Simulation summary

With PET-OMat-S (machine-learned potential), we obtain for a neutral missing Se atom (site 2 of 3) in In$_2$Ga$_2$SSe$_3$ (P3m1) (32 atoms per supercell, pure elements as reference) (remark: doubtful: it includes the strain energy of another functional's geometry) a defect formation energy of 2.7 eV. Calculations on a neutral missing C atom in WTiCAl (R3m) (28 atoms per supercell, pure elements as reference) with r2SCAN+SOC (remark: doubtful: it includes the strain energy of another functional's geometry) yield a defect formation energy of 2.2 eV. Calculations on a neutral native Zn interstitial in MgZnSe$_2$ (P3m1) (36 atoms per supercell, pure elements as reference) with PBEsol yield a defect formation energy of 2.0 eV. With rSCAN, we obtain for a neutral missing Mo atom (site 2 of 2) in MoSiC$_2$ (P3m1) (32 atoms per supercell, pure elements as reference) (remark: doubtful: it includes the strain energy of another functional's geometry) a defect formation energy of 3.4 eV. With PBEsol, we obtain for a neutral Sr-on-Ca antisite in SrCaTi$_2$O$_6$ (I$\bar{4}$2m) (40 atoms per supercell, pure elements as reference) a defect formation energy of -0.1 eV. Calculations on a neutral Se-on-Sn antisite in HfSnSSe$_3$ (P3m1) (24 atoms per supercell, pure elements as reference) with PBE+D3(BJ) yield a defect formation energy of 1.8 eV. Calculations on a neutral H interstitial in WN (P63/mmc) (36-atom cell, N-rich) with LAK (remark: doubtful: it includes the strain energy of another functional's geometry) yield a defect formation energy of 2.3 eV. With PBEsol, we obtain for a neutral In-on-Al antisite (6-fold site) in InAlO$_3$ (Cm) (30 atoms per supercell, pure elements as reference) a defect formation energy of 3.7 eV. Calculations on a neutral Ta-on-Nb antisite in Ta$_3$NbC$_4$ (P$\bar{6}$m2) (32 atoms per supercell, pure elements as reference) with PBE yield a defect formation energy of 0.0 eV. With r2SCAN+rVV10, we obtain for a neutral interstitial H atom in 6R-TaS$_2$ (supercell size: 24 atoms, chemical potential limit: Ta-rich) a defect formation energy of -0.6 eV. Calculations on a neutral Ca-on-Ni antisite in C15 CaNi$_2$ (supercell size: 24 atoms, chemical potential limit: Ca-rich) with PBE (remark: doubtful: it includes the strain energy of another functional's geometry) yield a defect formation energy of 2.9 eV. Calculations on a neutral In-on-Sc antisite (site 3 of 3) in Sc6InN7 (C2/m) (28-atom cell, from the pure elements) with PBEsol yield a defect formation energy of 4.8 eV.